Calculated properties

With r2SCAN, we obtain for the (112) surface of tetragonal strontium silver germanide (SrAg2Ge2) (I4/mmm, No. 139) a surface energy σ of 0.78 J/m2. Calculations on the (110) surface of fluorite CdF2 (Fm-3m) with r2SCAN yield a surface energy σ of 0.62 J/m2. Calculations on the (311) surface of spinel Ni2GeO4 with r2SCAN yield a surface energy σ of 1.78 J/m2. With r2SCAN, we obtain for the (20-1) surface of monoclinic Y5Au2 intermetallic (C2/c, No. 15) a surface energy σ of 1.15 J/m2. Calculations on the (102) surface of orthorhombic holmium aluminum carbide (Ho3AlC3) (Pnma, No. 62) with r2SCAN (remark: perhaps lowered by a distortion) yield a surface energy σ of 1.64 J/m2. Calculations on the (22-1) surface of realgar (As4S4) with r2SCAN+rVV10 yield a surface energy σ of 0.19 J/m2. Calculations on the (11-26) surface of LiNbO3-type MgSnO3 with r2SCAN (remark: may be polar) yield a surface energy σ of 1.88 J/m2. With r2SCAN, we obtain for the (221) surface of cubic vanadium zinc nitride (V3Zn2N) (P4_132, No. 213) a surface energy σ of 2.57 J/m2. With r2SCAN+rVV10, we obtain for the (0001) surface of CsDyO2 (P63/mmc) (remark: may be polar) a surface energy σ of 1.97 J/m2. Calculations on the (105) surface of tetragonal Fe2Co intermetallic (I4/mmm, No. 139) with r2SCAN yield a surface energy σ of 2.79 J/m2. Calculations on the (111) surface of cubic PdIn2 intermetallic (Fm-3m, No. 225) with r2SCAN yield a surface energy σ of 0.82 J/m2. With r2SCAN+U, we obtain for the (010) surface of beta-BiFeO3 (Pnma) a surface energy σ of 0.90 J/m2. Calculations on the (01-12) surface of 19H-SiC (P3m1) with r2SCAN (remark: may be polar) yield a surface energy σ of 3.57 J/m2. Experiment gives SiC (phase not stated) a mean surface energy of 2.8 J/m² (ceramic). With r2SCAN+rVV10, we obtain for the (11-21) surface of trigonal Hg3Te2S (P3m1, No. 156) a surface energy σ of 0.27 J/m2. Calculations on the (10-10) surface of GeI3 (R-3) with r2SCAN+rVV10 yield a surface energy σ of 0.12 J/m2. Calculations on the (100) surface of cubic scandium aluminum oxide (Sc3Al5O12) (Ia-3d, No. 230) with r2SCAN yield a surface energy σ of 1.74 J/m2. Calculations on the (100) surface of bunsenite (NiO) with r2SCAN+U yield a surface energy σ of 1.14 J/m2. With r2SCAN, we obtain for the (311) surface of MgOsO4 (Cmmm) a surface energy σ of 1.08 J/m2. Calculations on the (331) surface of C15 HfW2 (Fd-3m, No. 227) with r2SCAN yield a surface energy σ of 3.41 J/m2. Calculations on the (001) surface of N-melilite (Y2Si3O3N4) with r2SCAN (remark: may be polar) yield a surface energy σ of 3.15 J/m2. With r2SCAN, we obtain for the (20-21) surface of MAX-phase V2GeC a surface energy σ of 2.00 J/m2. With r2SCAN, we obtain for the (20-21) surface of hexagonal praseodymium iridium silicide (Pr2IrSi3) (P6/mmm, No. 191) a surface energy σ of 1.29 J/m2. With r2SCAN, we obtain for the (210) surface of HfNi4As2 (P42/mnm) (no spin) a surface energy σ of 1.60 J/m2. With r2SCAN+U, we obtain for the (121) surface of orthorhombic HoAlO3 a surface energy σ of 1.72 J/m2. With r2SCAN, we obtain for the (100) surface of Tm6Ni2Hg (Immm) (no spin) a surface energy σ of 1.18 J/m2. Calculations on the (100) surface of cubic ordered CdTe0.25Se0.75 (P-43m, No. 215) with r2SCAN+rVV10 yield a surface energy σ of 0.52 J/m2. With r2SCAN, we obtain for the (201) surface of Mn3Se2S4 (P21/c) (remark: may be polar) a surface energy σ of 0.55 J/m2. Calculations on the (102) surface of MgGeP2 (I-42d) with r2SCAN yield a surface energy σ of 0.84 J/m2. With r2SCAN, we obtain for the (111) surface of B2 FeRh (Pm-3m, No. 221) a surface energy σ of 2.40 J/m2. Calculations on the (211) surface of ε-Ti2N with r2SCAN yield a surface energy σ of 2.66 J/m2. With r2SCAN, we obtain for the (110) surface of V5Pt (C2/m) a surface energy σ of 2.76 J/m2. With r2SCAN, we obtain for the (0001) surface of β′-Mg9Si5 a surface energy σ of 0.97 J/m2.